Computed values

## (100)-oriented ZnBe3O4 surface (I-42m, tetragonal), 8.0 Å thick film
PBEsol results
surface energy: 3.1 J/m2

## (11-20)-oriented ZnHg3MgTe5 surface (R3m, rhombohedral), 9.1 Å thick film
r2SCAN results
ionization potential: 5.4 eV

## CuNaRbP (P2_1/m, monoclinic)
MACE-MPA-0 (machine-learned potential) results
shear modulus (Hill average): 9.94 GPa
Young's modulus (Hill average): 25.28 GPa
highest zone-centre vibration of the computed cell: 341.5 cm⁻¹
Poisson's ratio (Hill average): 0.272
longitudinal speed of sound in a polycrystal: 3.187 km/s
transverse speed of sound in a polycrystal: 1.784 km/s

## ZrNi2Si2 (P4/nmm), Hf substituting for Zr, 1 in 8
PBEsol results
density of states within about 0.4 eV of the Fermi level: 0.479 states/eV per atom